crystal; space group; method; ΔE relative to P-31m [meV per atom]
α-W2C; P-3m1, #164; PET-OMAD-S (machine-learned potential); 60.48